compound; space group; theory; result
Na2CrZr2Se6; C2/m; r2SCAN; ΔEf -1.40 eV per atom
Mg7Au2In; I4/mmm; r2SCAN; "position of the reflectivity dip 720 nm; reflectance at the dip 61 %"
CuInSe2 (copper indium diselenide); P3m1, No. 156; r²SCAN+rVV10; "small-sphere absorption in water over the 400–700 nm range 8.8 μm²/μm³; small-sphere absorption in water over the 700–1350 nm range 1.8 μm²/μm³"
Ga5Rh2La5; C2/m, No. 12; r2SCAN; worst-axis resistivity scaling figure of merit ρ0 × λ 29.9 ×10⁻¹⁶ Ω m²